DFT results

- As10Ni4Sn (R3m): PBE cell volume per atom 20.5 A^3/atom